First-principles data

## Ag3Ba2MgZn4 (space group P-4m2, no. 115), neutral native Ag interstitial (Ag_i), calculated in a cell of 30 atoms
DFT (r2SCAN) results
largest atomic shift in the host crystal: 1.094 angstrom

## NaAg2SbBr6 (space group R3), neutral Ag interstitial, 30-atom cell
DFT (r2SCAN) results
largest atomic shift in the host crystal: 0.693 angstrom

## GaRh6Sc5 (space group Immm, no. 71), neutral Sc vacancy (V_Sc) (site 2 of 3), calculated in a cell of 24 atoms
DFT (r2SCAN) results
largest atomic shift in the host crystal: 0.128 angstrom

## BaBi3Pd2 (space group R-3m, no. 166), neutral native Bi interstitial (Bi_i), calculated in a cell of 24 atoms
DFT (r2SCAN) results
largest atomic shift in the host crystal: 0.583 angstrom

## Ba2BiNbO6 (space group R3, no. 146), neutral native Ba interstitial (Ba_i), calculated in a cell of 30 atoms
DFT (r2SCAN) results
largest atomic shift in the host crystal: 1.133 angstrom

## La5Zn2Sn (space group I4/mcm), neutral La interstitial, 32-atom cell
DFT (r2SCAN) results
remark: doubtful: the result may have an error that comes from the set-up or the analysis
largest atomic shift in the host crystal: 2.221 angstrom

## Pt3Ag (space group P-6m2), neutral C interstitial, 36-atom cell
DFT (r2SCAN) results
largest atomic shift in the host crystal: 0.091 angstrom

## CGe7Si4 (space group Cm, no. 8), neutral H at an interstitial site (H_i), calculated in a cell of 36 atoms
DFT (r2SCAN) results
largest atomic shift in the host crystal: 0.541 angstrom

## In2PPt8 (space group P4/mmm, no. 123), neutral P-on-Pt antisite (P_Pt) (site 3 of 3), calculated in a cell of 33 atoms
DFT (r2SCAN) results
largest atomic shift in the host crystal: 0.227 angstrom

## InIr2Ti (space group I4/mmm, no. 139), neutral N at an interstitial site (N_i), calculated in a cell of 32 atoms
DFT (r2SCAN) results
largest atomic shift in the host crystal: 0.262 angstrom

## As2In7Sb5 (space group P1, no. 1), neutral native Sb interstitial (Sb_i), calculated in a cell of 42 atoms
DFT (r2SCAN) results
largest atomic shift in the host crystal: 1.313 angstrom

## ordered Sn0.125Ge0.25Si0.625 (space group P-42m, no. 111), neutral Cu at an interstitial site (Cu_i), calculated in a cell of 32 atoms
DFT (r2SCAN) results
largest atomic shift in the host crystal: 0.050 angstrom

## Al11Hf5 (space group P4mm, no. 99), neutral H at an interstitial site (H_i), calculated in a cell of 32 atoms
DFT (r2SCAN) results
largest atomic shift in the host crystal: 0.090 angstrom

## HgP2Sr2 (space group Cmc21, no. 36), neutral Sr vacancy (V_Sr) (5-fold site), calculated in a cell of 30 atoms
DFT (r2SCAN) results
largest atomic shift in the host crystal: 0.350 angstrom

## Cr7Se8 (space group C2/m, no. 12), neutral O at an interstitial site (O_i), calculated in a cell of 30 atoms
DFT-PBEsol results
largest atomic shift in the host crystal: 0.696 angstrom

## Ba3BiO9Sc2 (space group P-3m1, no. 164), neutral C at an interstitial site (C_i), calculated in a cell of 30 atoms
DFT-PBEsol results
largest atomic shift in the host crystal: 1.635 angstrom

## In4NP3 (space group Pmm2, no. 25), neutral In vacancy (V_In) (next to 1 N), calculated in a cell of 32 atoms
DFT (r2SCAN) results
largest atomic shift in the host crystal: 0.792 angstrom

## Fe4MnO8Zn (space group F-43m, no. 216), neutral F at an interstitial site (F_i), calculated in a cell of 28 atoms
DFT-PBEsol results
largest atomic shift in the host crystal: 0.167 angstrom

## F6MoNa2 (space group P-31m, no. 162), neutral native Na interstitial (Na_i), calculated in a cell of 27 atoms
DFT (r2SCAN) results
largest atomic shift in the host crystal: 1.957 angstrom

## In2GaAs3 (space group P21), neutral As interstitial, 24-atom cell
DFT (r2SCAN) results
largest atomic shift in the host crystal: 1.357 angstrom

## ordered Ta0.25Nb0.75As0.125P0.875 (space group Amm2, no. 38), neutral native P interstitial (P_i), calculated in a cell of 32 atoms
DFT (r2SCAN) results
largest atomic shift in the host crystal: 0.296 angstrom

## IrLi5O4 (space group C2/m, no. 12), neutral H at an interstitial site (H_i), calculated in a cell of 30 atoms
DFT-PBEsol results
largest atomic shift in the host crystal: 0.193 angstrom

## Al2B4N3P3 (space group C222, no. 21), neutral N vacancy (V_N) (next to 2 B), calculated in a cell of 48 atoms
DFT (r2SCAN) results
largest atomic shift in the host crystal: 0.389 angstrom

## Hf3NbS8 (space group P-3m1, no. 164), neutral native S interstitial (S_i), calculated in a cell of 36 atoms
r2SCAN+D3(BJ) results
largest atomic shift in the host crystal: 1.037 angstrom

## Cu2O8Sr5 (space group I4/mmm, no. 139), neutral N at an interstitial site (N_i), calculated in a cell of 45 atoms
DFT (r2SCAN) results
largest atomic shift in the host crystal: 0.508 angstrom

## Ag2F6Ir (space group P-31m, no. 162), neutral O at an interstitial site (O_i), calculated in a cell of 27 atoms
DFT (r2SCAN) results
largest atomic shift in the host crystal: 2.304 angstrom

## C5Ta2WZr2 (space group C2/m, no. 12), neutral H at an interstitial site (H_i), calculated in a cell of 30 atoms
DFT (r2SCAN) results
largest atomic shift in the host crystal: 0.132 angstrom

## Al10Cu2Pt3 (space group C2/m, no. 12), neutral native Al interstitial (Al_i), calculated in a cell of 45 atoms
DFT (r2SCAN) results
largest atomic shift in the host crystal: 0.200 angstrom

## In3S4 (space group P-1, no. 2), neutral B at an interstitial site (B_i), calculated in a cell of 35 atoms
DFT (r2SCAN) results
largest atomic shift in the host crystal: 1.263 angstrom

## Cs2SnTe4Zn2 (space group P-1, no. 2), neutral native Sn interstitial (Sn_i), calculated in a cell of 27 atoms
DFT-PBEsol results
largest atomic shift in the host crystal: 0.722 angstrom

## CuScSe4Zr (space group Imma, no. 74), neutral O at an interstitial site (O_i), calculated in a cell of 28 atoms
DFT (r2SCAN) results
largest atomic shift in the host crystal: 0.693 angstrom

## Cs2F4O2Os (space group C2/m, no. 12), neutral native F interstitial (F_i), calculated in a cell of 36 atoms
DFT (r2SCAN) results
largest atomic shift in the host crystal: 2.697 angstrom